Computed values

LDA gives neutral Mo on the Nb site (MoNb) in NbMoS4 (P-6m2, no. 187) (24-site supercell) (remark: doubtful) a density of states within about 0.4 eV of the Fermi level of 0.306 states/eV per atom.

PBE gives YTaMoW3 (R3m, no. 160) a density of states within about 0.4 eV of the Fermi level of 0.513 states/eV per atom and an energy of mixing from YTaW4 and YTaMo4 in the F-43m structure of 2.813 meV/atom.

PBE predicts that HfIr3CoRh2As4 (Pm) has a density of states within about 0.4 eV of the Fermi level of 0.564 states/eV per atom and an energy of mixing from HfIr3Rh3As4 and HfIr3Co3As4 in the Amm2 structure of 7.427 meV/atom.

PBEsol gives a Si dopant on an Al site (SiAl) (site 2 of 4) in IrAl (P3m1, no. 156) (biaxial ε∥ = -3% on (0001), doping level 1/16) a density of states within about 0.4 eV of the Fermi level of 0.551 states/eV per atom.

GFN1-xTB (tight binding) gives a neutral S vacancy (next to 4 Mo) in Mo6SbS8 (R-3) (30-atom cell) a density of states within about 0.4 eV of the Fermi level of 0.665 states/eV per atom.

LAK gives Ta6GeSi (Pm-3, no. 200) a density of states within about 0.4 eV of the Fermi level of 0.845 states/eV per atom.

LDA predicts that a F dopant on an O site (FO) (4-fold site) in Sr2ZrRuO6 (I4/m, no. 87) (16.7% F-doped) has a density of states within about 0.4 eV of the Fermi level of 0.399 states/eV per atom, a spin polarisation near the Fermi level of -40.93 %, a net spin moment of the cell of 0.941 μB and a largest spin moment on one atom of 0.670 μB.

PBE gives a Cl dopant on a Se site (ClSe) (site 2 of 4) in PtPd3Te4Se4 (P3m1, no. 156) (site fraction 1/12) a density of states within about 0.4 eV of the Fermi level of 0.423 states/eV per atom.

r2SCAN predicts that Re2B (I4/mcm, no. 140) has a density of states within about 0.4 eV of the Fermi level of 0.446 states/eV per atom.

rSCAN predicts that a La dopant on a Ba site (LaBa) in BaCuRuAs2 (I-4m2, no. 119) (site fraction 1/5) (remark: doubtful: the average over energy may be far from the value at the Fermi level itself, and can even change the other way) has a density of states within about 0.4 eV of the Fermi level of 0.741 states/eV per atom.

WC gives a Zr dopant on a Li site (ZrLi) in CsCl-type LiHg (site fraction 1/16) a density of states within about 0.4 eV of the Fermi level of 0.388 states/eV per atom.

LDA predicts that a Hf dopant on a Mo site (HfMo) in MoCrC2 (P6_3/mmc, no. 194) (site fraction 1/8) has a density of states within about 0.4 eV of the Fermi level of 0.405 states/eV per atom.

revTPSS gives Hf2CN (R-3m) a density of states within about 0.4 eV of the Fermi level of 0.217 states/eV per atom.

r2SCAN predicts that a neutral Ni vacancy (VNi) (site 6 of 8) in Ni8GeSi3 (Pm, no. 6) (24-site supercell) has a density of states within about 0.4 eV of the Fermi level of 0.430 states/eV per atom.

PBEsol predicts that O substituting for N (site 1 of 2) in B3N2P (P3m1) (5.56% O) has a density of states within about 0.4 eV of the Fermi level of 0.069 states/eV per atom.

SCAN gives Si12C10SnGe (Amm2, no. 38) a density of states within about 0.4 eV of the Fermi level of 0.063 states/eV per atom.

PBEsol predicts that Zr2Ti2Si3Ge (P1, no. 1) has a density of states within about 0.4 eV of the Fermi level of 0.406 states/eV per atom.

PBEsol predicts that LiAu2 (P-3m1, no. 164) (+1.2% in-plane biaxial strain, (0001)-oriented (pseudocubic {111})) (remark: doubtful) has a density of states within about 0.4 eV of the Fermi level of 0.228 states/eV per atom.

r2SCAN gives a La dopant on an Y site (LaY) in C15 YRh2 (12.5% La-doped) a density of states within about 0.4 eV of the Fermi level of 0.665 states/eV per atom.

PBE+rVV10L gives alpha-AgF2 (Pbca, no. 61) a density of states within about 0.4 eV of the Fermi level of 0.563 states/eV per atom.

PBE gives Ge3Si5C4 (Pm, no. 6) a density of states within about 0.4 eV of the Fermi level of 0.179 states/eV per atom.

rSCAN gives IrNiCu2Al4 (Cmmm, no. 65) a density of states within about 0.4 eV of the Fermi level of 0.322 states/eV per atom.

WC gives Al6AgAu (P4/mmm, no. 123) a density of states within about 0.4 eV of the Fermi level of 0.405 states/eV per atom.

PBE predicts that NaLiNb4O10 (C2/m) has a density of states within about 0.4 eV of the Fermi level of 0.192 states/eV per atom.